First-principles data

Ba3SbN in Imma, no spin by r²SCAN -> formation enthalpy -1.03 eV per atom
NdRhCl in P-3m1, no spin by rev-vdW-DF2 -> formation enthalpy -1.42 eV per atom
tetragonal Cu2MgGeTe4 in I-42m, tetragonal by HSE06 -> formation enthalpy -0.40 eV per atom
monoclinic Ta2Se2S in P2_1/m, monoclinic by r²SCAN -> formation enthalpy -0.97 eV per atom